{"formula": "Co2Ga5Ge", "sg": "C2/m", "xc": "DFT-r2SCAN", "density [g/cm³]": 7.27, "energy above the convex hull of competing phases [meV per atom]": 72, "cohesion energy [eV/atom]": 3.53, "DOS at EF [per eV per atom]": 0.51}
{"formula": "cesium calcium yttrium fluoride CsCaYF6", "sg": "F-43m", "xc": "DFT-r2SCAN", "density [g/cm³]": 3.54, "energy above the convex hull of competing phases [meV per atom]": 67, "cohesion energy [eV/atom]": 5.37}